Computed values

the aqueous conversion of [CeF5(OH)]²⁻ (octahedral, singlet) to [CeF5(OH)(H2O)]²⁻ (capped octahedral, singlet) (any H2O consumed or released counted as liquid water) was studied in ωB97M-V/SMD//B3LYP-D4 with 12 explicit outer waters and a learned potential's vibrations (remark: not checked against measurements; unsure by about 10 kJ/mol), where its standard Gibbs free energy change at 25 °C equals 53.0 kJ mol⁻¹.
Within PBE0-D3(BJ)/SMD//B3LYP-D4 with no outer waters, the aqueous conversion of [Zr(C6H5O)(OH)(H2O)6]²⁺ (dodecahedral, singlet, ligand bound by 1 phenolic O) to [Zr(C6H5O)(OH)(H2O)4]²⁺ (octahedral, singlet, ligand bound by 1 phenolic O) (balanced by liquid water; ligand, in any protonation state: phenolate) (remark: not checked against measurements) is found to have a standard Gibbs free energy change at 25 °C of -9.6 kJ mol⁻¹.
the aqueous conversion of [Fe(NH2OH)2(H2O)4]²⁺ (octahedral, quintet, ligand bound by 1 O on N and 1 amine N, protonated at O on N and amine N) to [Fe(NH2OH)2(H2O)4]²⁺ (octahedral, quintet, ligand bound by 2 O on N, protonated at amine N ×2) (ligand, in any protonation state: hydroxylamine) was studied in ωB97M-V/SMD//B3LYP-D4 with 12 explicit outer waters and a learned potential's vibrations (remark: not checked against measurements; unsure by about 10 kJ/mol), where its standard Gibbs free energy change at 25 °C equals 7.0 kJ mol⁻¹.
the aqueous conversion of [Ge(H2PO4)(H2O)3]⁺ (seesaw, singlet, ligand bound by 1 phosphoryl O, protonated at phosphoryl O ×2) to [Ge(H3PO4)(OH)(H2O)]⁺ (trigonal pyramidal, singlet, ligand bound by 1 phosphoryl O, protonated at phosphoryl O ×3) (balanced by liquid water; ligand, in any protonation state: phosphate) was studied in LC-ωPBE-D3(BJ)/SMD//B3LYP-D4 with no outer waters (remark: not checked against measurements), where its standard Gibbs free energy change at 25 °C equals -8.5 kJ mol⁻¹.
Within ωB97M-V/SMD//B3LYP-D4 with 12 explicit outer waters and a learned potential's vibrations, the aqueous conversion of [VF(OH)3(H2O)2]⁻ (octahedral, triplet) to [VF(OH)3(H2O)]⁻ (trigonal bipyramidal, triplet) (any H2O consumed or released counted as liquid water) (remark: not checked against measurements; unsure by about 10 kJ/mol) is found to have a standard Gibbs free energy change at 25 °C of 4.0 kJ mol⁻¹.
the aqueous conversion of [Ba(H3SiO4)(H2O)8]⁺ (capped square antiprismatic, singlet, ligand bound by 1 OH, protonated at O ×2 and coordinated O) to [Ba(H3SiO4)(H2O)6]⁺ (dodecahedral, singlet, ligand bound by 1 O and 1 OH, protonated at O ×2 and coordinated O) (balanced by liquid water; ligand, in any protonation state: silicate) was studied in ωB97M-V/SMD//B3LYP-D4 with no outer waters (remark: not checked against measurements), where its standard Gibbs free energy change at 25 °C equals 0.7 kJ mol⁻¹.
the aqueous conversion of [Pd(SO4)(OH)(H2O)2]⁻ (square planar, singlet, ligand bound by 1 sulfuryl O) to [Pd(SO4)(OH)(H2O)]⁻ (square planar, singlet, ligand bound by 2 sulfuryl O) (balanced by liquid water; ligand, in any protonation state: sulfate) was studied in LC-ωPBE-D3(BJ)/SMD//B3LYP-D4 with no outer waters (remark: not checked against measurements), where its standard Gibbs free energy change at 25 °C equals 2.6 kJ mol⁻¹.
the aqueous conversion of [Cd(C6H5O2)(H2O)4]⁺ (distorted octahedral, singlet, ligand bound by 1 phenolic O and 1 phenolic OH, protonated at coordinated phenolic O) to [Cd(C6H5O2)(H2O)5]⁺ (octahedral, singlet, ligand bound by 1 phenolic O, protonated at phenolic O) (balanced by liquid water; ligand, in any protonation state: catecholate) was studied in r²SCAN-D4/SMD//B3LYP-D4 with no outer waters (remark: not checked against measurements), where its standard Gibbs free energy change at 25 °C equals 2.4 kJ mol⁻¹.